Computed values

Compound  Space group  Theory  Energy of mixing from TeO3 and SeO3 in the Pnma structure [meV/atom]
TeSeO6  #14  GGA-PBE  6.979